Formula; Symmetry; Case; Method; Remark; Result
Mg₂(O₂)F₅; Cmmm, orthorhombic; -; DFT-r2SCAN; has imaginary modes; "most negative phonon frequency -64 cm-1; highest lattice vibrational frequency 1792 cm-1"
InRuO₄; P2/c, monoclinic; T/K = 600; DFT-r2SCAN; -; "phonon frequency below which 50% of the heat is carried for a grain size of 100 nm 91 cm-1; phonon frequency below which 90% of the heat is carried for a grain size of 100 nm 262 cm-1"